{"formula": "Sr₃ZrSn₂O₉", "sg": "Cmmm, no. 65", "xc": "DFT (PBEsol)", "computed band gap [eV]": 2.60}
{"formula": "Ba4SeS7", "sg": "P1", "xc": "WC", "hole mass (harmonic mean over directions) [m_e]": 1.297, "energy of mixing from BaSe2 and BaS2 in the C2/c structure [meV/atom]": 7.674}
{"formula": "Sn₄Ge₃C", "sg": "P4̄3m, no. 215", "xc": "PW91", "density of states within about 0.4 eV of the Fermi level [states/eV per atom]": 0.180, "energy of mixing from SnGe and SnC in the F-43m structure [meV/atom]": 145.8}
{"formula": "Pd4SeS7", "sg": "R3", "xc": "PET-OMAD-S (machine-learned potential)", "bulk modulus [GPa]": 102}
{"formula": "wolframite-type indium vanadate", "sg": "P2/c, no. 13", "xc": "DFT (PBE)", "lattice constant a [Å]": 4.776, "lattice constant b [Å]": 5.720, "lattice constant c [Å]": 4.983}
{"formula": "CdMgO2", "sg": "R-3m", "case": "(10-10) surface, 3.6 Å film", "xc": "DFT (PBEsol)", "mean distance to the nearest neighbour [Å]": 2.086, "distance between the film's outermost nuclei [Å]": 2.328, "shortest distance between two atoms [Å]": 1.971}
{"formula": "MnVO₄", "sg": "Cmmm, no. 65", "case": "(100) facet, 12.6 Å thick", "xc": "DFT (LDA)", "net moment [μB/atom]": 0.46}
{"formula": "distrontium cuprate", "sg": "Immm, no. 71", "case": "(001) facet, 18.8 Å thick", "xc": "DFT (PBE)", "remark": "doubtful", "density of states within about 0.2 eV of the Fermi level [states/eV per atom]": 0.113}